Calculated properties

Within PET-OMAD-S (machine-learned potential), rhombohedral Na₂InYI₆ (R3) is found to have an average volume per atom of 40 Å³/atom.
monoclinic BaNi₂Al₂ (C2/m) was studied in PBEsol+DMFT, where its largest screened d-shell local moment in the paramagnetic phase equals 0.048 μB, its largest instantaneous d-shell magnetic moment equals 0.928 μB and its quasi-particle mass in units of the bare band mass equals 1.135.
Within r²SCANh, Hg2SnSiP4 (I-4) is found to have a theoretical min. direct gap of 1.326 eV.
IrRu (Pmma) was studied in revTPSS (remark: doubtful: it includes the strain energy of another functional's geometry), where its ΔE_mix vs. P63/mmc Ru and P63/mmc Ir equals -88.35 meV per atom.